Calculated properties

formula  symmetry  functional  remark  result
WMo  Cmmm  r2SCAN  -  elongation of the equilibrium crystal shape 1.01; flatness of the equilibrium crystal shape 1.002; average surface energy of the equilibrium crystal shape 3.38 J/m^2; E_f of a 5 nm nanoparticle 0.413 eV/atom; degree of sphericity of the equilibrium crystal habit 0.96
NiTh  Pnma  r2SCAN  -  elongation of the equilibrium crystal shape 1.09; flatness of the equilibrium crystal shape 1.021; surface area fraction of the dominant form on the equilibrium crystal shape 39 %; average surface energy of the equilibrium crystal shape 1.22 J/m^2; E_f of a 5 nm nanoparticle -0.174 eV/atom; degree of sphericity of the equilibrium crystal habit 0.92
HfMoNb2  Immm  r2SCAN  -  elongation of the equilibrium crystal shape 1.02; flatness of the equilibrium crystal shape 1.01; average surface energy of the equilibrium crystal shape 2.31 J/m^2; E_f of a 5 nm nanoparticle 0.277 eV/atom; degree of sphericity of the equilibrium crystal habit 0.95
C6Nb5Ta  C2/m  r2SCAN  -  elongation of the equilibrium crystal shape 1; flatness of the equilibrium crystal shape 1; average surface energy of the equilibrium crystal shape 1.586 J/m^2; E_f of a 5 nm nanoparticle -0.481 eV/atom; degree of sphericity of the equilibrium crystal habit 0.81
DyZn5  P6/mmm  r2SCAN+rVV10  -  elongation of the equilibrium crystal shape 1.04; flatness of the equilibrium crystal shape 1; surface area fraction of the dominant form on the equilibrium crystal shape 35 %; average surface energy of the equilibrium crystal shape 1.53 J/m^2; E_f of a 5 nm nanoparticle -0.160 eV/atom; degree of sphericity of the equilibrium crystal habit 0.98
MgOs4Ta3  I4/mmm  r2SCAN  -  elongation of the equilibrium crystal shape 1; flatness of the equilibrium crystal shape 1; average surface energy of the equilibrium crystal shape 2.78 J/m^2; E_f of a 5 nm nanoparticle -0.060 eV/atom; degree of sphericity of the equilibrium crystal habit 0.94
Fe5IrSi2  P-4m2  r2SCAN  -  elongation of the equilibrium crystal shape 1.026; flatness of the equilibrium crystal shape 1; surface area fraction of the dominant form on the equilibrium crystal shape 29 %; average surface energy of the equilibrium crystal shape 2.16 J/m^2; E_f of a 5 nm nanoparticle -0.100 eV/atom; degree of sphericity of the equilibrium crystal habit 0.95
Pr4OsAg  F-43m  r2SCAN+rVV10  with most of the surface rearranged  elongation of the equilibrium crystal shape 1; flatness of the equilibrium crystal shape 1; surface area fraction of the dominant form on the equilibrium crystal shape 34 %; average surface energy of the equilibrium crystal shape 1.09 J/m^2; E_f of a 5 nm nanoparticle 0.115 eV/atom; degree of sphericity of the equilibrium crystal habit 0.98
Se5Tb4  I4/m  r2SCAN+rVV10  -  elongation of the equilibrium crystal shape 1; flatness of the equilibrium crystal shape 1.122; surface area fraction of the dominant form on the equilibrium crystal shape 60 %; average surface energy of the equilibrium crystal shape 0.72 J/m^2; E_f of a 5 nm nanoparticle -2.013 eV/atom; degree of sphericity of the equilibrium crystal habit 0.82
Ba3CaGe2  Ibam  r2SCAN+rVV10  -  elongation of the equilibrium crystal shape 1.08; flatness of the equilibrium crystal shape 1.013; surface area fraction of the dominant form on the equilibrium crystal shape 73 %; average surface energy of the equilibrium crystal shape 0.58 J/m^2; E_f of a 5 nm nanoparticle -0.473 eV/atom; degree of sphericity of the equilibrium crystal habit 0.92
wollastonite (monocalcium silicate)  P-1  r2SCAN  -  elongation of the equilibrium crystal shape 1.145; flatness of the equilibrium crystal shape 1.58; surface area fraction of the dominant form on the equilibrium crystal shape 32 %; average surface energy of the equilibrium crystal shape 1.05 J/m^2; E_f of a 5 nm nanoparticle -3.156 eV/atom; degree of sphericity of the equilibrium crystal habit 0.87
schreibersite (triiron phosphide)  -  r2SCAN  -  elongation of the equilibrium crystal shape 1.24; flatness of the equilibrium crystal shape 1; surface area fraction of the dominant form on the equilibrium crystal shape 61 %; average surface energy of the equilibrium crystal shape 1.51 J/m^2; E_f of a 5 nm nanoparticle -0.118 eV/atom; degree of sphericity of the equilibrium crystal habit 0.88
HgRu2Y3  P4/mmm  r2SCAN  -  elongation of the equilibrium crystal shape 1; flatness of the equilibrium crystal shape 1.38; surface area fraction of the dominant form on the equilibrium crystal shape 27 %; average surface energy of the equilibrium crystal shape 1.291 J/m^2; E_f of a 5 nm nanoparticle -0.227 eV/atom; degree of sphericity of the equilibrium crystal habit 0.94
Al3Co7  C2/m  r2SCAN  -  elongation of the equilibrium crystal shape 1.007; flatness of the equilibrium crystal shape 1; average surface energy of the equilibrium crystal shape 2.30 J/m^2; E_f of a 5 nm nanoparticle -0.078 eV/atom; degree of sphericity of the equilibrium crystal habit 0.94
Ir6La4O19  I23  r2SCAN  with most of the surface rearranged  elongation of the equilibrium crystal shape 1; flatness of the equilibrium crystal shape 1
CaNdTe2  P4/nmm  r2SCAN+rVV10  -  elongation of the equilibrium crystal shape 1; flatness of the equilibrium crystal shape 1.098; surface area fraction of the dominant form on the equilibrium crystal shape 65 %; average surface energy of the equilibrium crystal shape 0.50 J/m^2; E_f of a 5 nm nanoparticle -1.663 eV/atom; degree of sphericity of the equilibrium crystal habit 0.81